First-principles data

formula & method & remark & adsorption Gibbs free energy ΔG_ads(T, p) at T = 200 °C and p = 10 Pa, harmonic approximation [eV] & adsorption Gibbs free energy ΔG_ads(T, p) at T = 300 °C and p = 10 Pa, harmonic approximation [eV] & adsorption Gibbs free energy ΔG_ads(T, p) at T = 400 °C and p = 10 Pa, harmonic approximation [eV] \\
\hline
Al(CH3)3_ads on molybdenum (110) & rev-vdW-DF2 & this method missed its lab check on binding energies; some starts fell apart, so it may be short-lived & -0.42 & -0.11 & 0.19 \\
RuO3_ads on ruthenium (10-11) & r2SCAN+rVV10//rev-vdW-DF2 & the same calculation in rev-vdW-DF2 missed its lab check on binding energies & -4.96 & -4.67 & -4.38 \\